First-principles data

amorphous Al$_{2}$O$_{3}$ with 7.2 OH/nm², band of the rock of CH3 bonded to Si (the higher in wavenumber of 2 such; 3 modes per cell) at the reacting site after the step O-H* + SiMe3(NMe2) → O-SiMe3* + HNMe2, 1.1 nm² cell | PBEsol (remark: not checked against measurements; one small patch, and a learned potential made the glass; the product may have lower forms) | infrared intensity (per cell, field normal to the surface): 57 km/mol
RuH2(PF3)3 adsorbed on Ru(0001) precovered with 5.7 CO per nm², 1.59 nm² cell | rev-vdW-DF2 (remark: this method missed its lab check on clean surfaces) | formation energy (against Ru(s), HF(g), PH3(g) and H2(g)): -8.15 eV
MgO [Fm-3m], cleavage on the (110) plane, cut between atomic planes 1.48 Å apart, with Mg and O outermost on both sides | PBEsol on rescaled r²SCAN geometries (remark: not checked against measurements) | relaxed work of separation (both faces together, in the 1×1 cell): 4.71 J/m² | rigid work of separation (both faces together, unrelaxed): 5.03 J/m² | peak traction (in rigid separation, estimated at r2SCAN's peak opening): 33.8 GPa
CHCHCC(ads) on RhAl(110) with Al/Rh termination | optB88-vdW//rev-vdW-DF2 (remark: the same calculation in rev-vdW-DF2 missed its lab check) | formation energy (against CH4(g) and H2(g)): 5.93 eV
zinc-blende InP [F-43m, no. 216], Cl dopant on a P site ($\mathrm{Cl_{P}}$), charge +2, no free-carrier scattering, 1e20 defects/cm³ | PBEsol (partly with r²SCAN force constants) + T-matrix and Boltzmann transport (remark: the same calculation in r2SCAN missed its lab check on dopants that give free carriers; the defect's scattering is probably a little low) | lattice thermal conductivity at 200 K: 26.0 W/(m K) | lattice thermal conductivity at 400 K: 14.6 W/(m K) | lattice thermal conductivity at 600 K: 10.1 W/(m K)
P42/nmc-phase Hf$_{0.5}$Zr$_{0.5}$O$_{2}$ whose cation sites are 12.5% Gd and whose O sites are 3.12% vacant, the vacancies compensating the dopant, clamped to the polar phase's (001) plane at -2% biaxial strain, in its own lowest orientation, one quasi-random Hf14Zr14Gd4O62 cell | r²SCAN+rVV10 (remark: this method missed its lab check; the tetragonal cell is distorted, and is tetragonal only on average; nearer to cubic than to tetragonal) | mean static permittivity (at fixed strain): 26.9 | static permittivity normal to the film (at fixed strain, with its fourfold axis along the film's normal): 23.4 | lowest principal static permittivity (at fixed strain): 23.1 | middle principal static permittivity (at fixed strain): 27.1 | highest principal static permittivity (at fixed strain): 30.6
amorphous InGaZnO4 of low density (4.75 g/cm³), O atom (bonded to 2 Ga and 1 Zn at 1.82 to 2.00 Å), defect-free, quenched sample 8 | r²SCAN (remark: such values missed their lab check; a learned potential made the glass) | quadrupole coupling C_Q of ¹⁷O: 4.97 MHz | field-gradient asymmetry η: 0.87
sinoite (Si$_{2}$ON$_{2}$), Na dopant on a Si site ($\mathrm{Na_{Si}}$) | DD-RSH-CAM (remark: the host's gap may be too wide) | transition level above valence band (-1/-2): 3.66 eV | transition level below conduction band (-1/-2): 4.45 eV | transition level above valence band (-2/-3): 4.09 eV | transition level below conduction band (-2/-3): 4.02 eV